Ag2Cu (space group P4/nmm) by PET-MAD-S 1.6 (machine-learned potential) -> energy of formation 0.05 eV/atom
AcZn2PN4 (space group I-42m) by DFT-r2SCAN -> energy of formation -0.81 eV/atom
Ge2S2Te (space group Cc) by PET-MAD-S 1.6 (machine-learned potential) -> energy of formation -0.17 eV/atom
In3N2P (space group P31m) by PET-OMat-S (machine-learned potential) -> energy of formation 0.05 eV/atom
AlNY3 (space group Pm-3m) by DFT-r2SCAN -> energy of formation -1.10 eV/atom
BiCsHSc (space group P3m1) by DFT-HSE06 -> energy of formation -0.49 eV/atom
Ge2Hf (space group Fddd) by DFT-PBEsol -> energy of formation -0.54 eV/atom
InLi2SScSe4Zn (space group Cm) by DFT-PBEsol -> energy of formation -1.05 eV/atom